First-principles data

Within PET-MAD-S 1.6 (machine-learned potential), a gallium atom occupying a zinc lattice site (GaZn) (site 2 of 2) in ordered Hg0.5Zn0.5Se (space group No. 156) (on 1 of 8 sublattice sites) is found to have a substitutional energy of 0.46 eV.
S substituting for N (site 4 of 4) in AlGa3N4 (space group P3m1) (1 in 16) was studied in r2SCAN meta-GGA, where its substitutional energy equals 2.91 eV.
An oxygen atom occupying a nitrogen lattice site (ON) in willemite-II Si3N4 (space group No. 220) (on 1 of 16 sublattice sites) was studied in DFT (PBE) (remark: doubtful: it includes the strain energy of another functional's geometry), where its substitutional energy equals 0.79 eV.
Within RPBE, an indium atom occupying a tin lattice site (InSn) (site 1 of 2) in LiSbSn2O6 (space group No. 146) (on 1 of 6 sublattice sites) (remark: doubtful: it includes the strain energy of another functional's geometry) is found to have a substitutional energy of 0.17 eV.